manganese ditelluride (Pa-3, no. 205)
functional: MACE-MPA-0 (machine-learned potential)
cell volume per atom: 25 Å³/atom